## KCeSe4 in P4/nbm, No. 125, (100)-oriented surface, thickness t = 12.5 Å
GGA-PBEsol results
total magnetic moment per atom: 0.17 μB/atom

## SnSb3Te6 in Cm, No. 8
SOGGA results
electronic DOS in a window of about ±0.2 eV centered on the Fermi energy: 0.357 states/eV per atom

## TiRuO4 in P2_1/c, No. 14
r2SCAN meta-GGA results
length of lattice vector a: 5.500 Å
cell length b: 4.617 Å
cell parameter along the c axis: 5.453 Å
crystallographic density Dx: 5.626 g/cm^3
⟨dNN⟩: 1.936 Å
lattice parameter β (conventional cell): 114.8 deg

## MoMnFeAl in P4mm, No. 99, Ti_Mn, 1 in every 8 substituted
HSE06 hybrid DFT results
electronic DOS in a window of about ±0.4 eV centered on the Fermi energy: 0.243 states/eV per atom